{"compound": "pristine Ge(100) with tilted dimers in a p(2×2) arrangement", "system": "GeCl4 adsorbed, lateral cell area: 1.28 nm²", "method": "transition-state theory on rev-vdW-DF2//r2SCAN+rVV10", "remark": "this method missed its lab check on desorption", "activation energy of non-dissociative desorption at 250 °C (Arrhenius) [eV]": 0.31, "lg(k_des/s⁻¹), molecular desorption, T = 150 °C": 12.0, "lg(k_des/s⁻¹), molecular desorption, T = 250 °C": 12.7}